- InBiLi2Te4 in I-42m: r2SCAN+rVV10 magnetization M 0.00 μB/atom